DFT results

Formula, Symmetry, Case, Functional, Remark, Result
zinc-blende InAs, F-43m, "Ti on In's site, charge +1, no free-carrier scattering, 1e20 defects/cm³, 300 K, relaxation-time approximation", PBEsol (partly with r2SCAN force constants) + T-matrix and Boltzmann transport, the same calculation in r2SCAN missed its lab check on dopants that give free carriers; the defect's scattering is probably a little low; the host's gap nearly or wholly closes in this functional, frequency up to which the spectral thermal conductivity integrates to 50% of κ_lat 0.87 THz; phonon mean free path at 50% cumulative thermal conductivity 310 nm
zinc blende Ge₀.₅Si₀.₅, F4̄3m, "Rh on the Ge site (Rh_Ge), under the most favourable growth conditions for the dopant, Δμ_Rh = -1.72 eV and Δμ_Ge = 0 eV relative to the elemental phases", r2SCAN with HSE06 band edges, not checked against measurements, charge-state +1 formation energy (E_F at the VB maximum) 1.75 eV; charge-state 0 formation energy (E_F at the VB maximum) 2.11 eV; charge-state -2 formation energy (E_F at the VB maximum) 4.15 eV; charge-state -3 formation energy (E_F at the VB maximum) 5.83 eV; ΔH_f (E_F = E_VBM + E_g/2) 2.11 eV
free-standing (0001) film of 4 cation layers cut from layered hexagonal (P63/mmc) ZnO, -, "Miller indices referred to a 3.4 × 3.4 × 4.4 Å cell, clean surface", HSE06 on r2SCAN+rVV10 geometries, not checked against measurements; the k-mesh can miss a band edge, "χ (bulk CBM, two-surface average) 3.69 eV"
a-HfO₂ (6.7 OH/nm²), -, "reaction O-[C3H9Si]* + HfCp2Cl2 → O-Hf(C5H5)2Cl* + [C3H9Si]Cl (HfCp2Cl2 = dichlorobis(cyclopentadienyl)hafnium) at a full inhibitor layer of (dimethylamino)trimethylsilane (bound by SiMe3(NMe2) + H* → SiC3H9* + C2H7N; 2.5 per nm²), A = 1.19 nm², P = 10 Pa", transition-state theory on HSE06-D3(BJ)//r2SCAN+rVV10, not checked against measurements; a higher saddle may lie on the way; an unconfirmed saddle; one patch of a glass that a learned potential made; with estimated vibrations, log10 of the rate constant from the adsorbed state in s⁻¹ at 250 °C -19.8
"wz-AlN:Zn,Hf with 25% Zn and 25% Hf as percentages of all cation sites", -, "zero pressure, one Al₂₄Zn₁₂Hf₁₂N₄₈ SQS", DFT (LDA), the same calculation in r2SCAN+rVV10 missed its lab check, electromechanical coupling coefficient k_t² 24.5 %
bare (111)-oriented iridium surface, -, "Cl atom (in Cl3MoO; bonded to Mo) of reacted MoOCl4 (split into Cl3MoO (on Ir) and Cl (on Ir)), coverage 0.98 × 10¹⁴ cm⁻²", r2SCAN on r2SCAN+rVV10 geometries, other products may be lower, Bader atomic charge q(Cl) in the electronic ground state -0.50 e
AlN(0001) with 3/4 ML of F (1 ML = one per top-layer Al atom), -, "Al atom (in C2H6Al; bonded to 2 C, and to 2 F of the surface) of reacted AlMe2Cl (split into C2H6Al (on Al and F) and Cl (on Al)), coverage 1.00 × 10¹⁴ cm⁻²", HSE06 ΔSCF on r2SCAN+rVV10 geometries, not checked against measurements; the slab has an unscreened polarization field; other products may be lower, Al 2p3/2 binding energy shift relative to Al bonded to 2 C and Cl in gas-phase AlMe2Cl 1.08 eV
polar orthorhombic (Pca21) ZrO2 with In on 3.12% of the cation sites and Nb on 3.12% of the cation sites, -, "stress-free, one quasi-random Zr30InNbO64 cell, uniform polarization reversal with the polar and spacer layers swapping roles", r2SCAN+rVV10, this method missed its lab check; another path to the same state is lower; real films switch at far lower fields, "intrinsic coercive field from the maximum slope of the switching path, forward 15.0 MV/cm; intrinsic switching field from the maximum slope of the energy path, backward 14.8 MV/cm"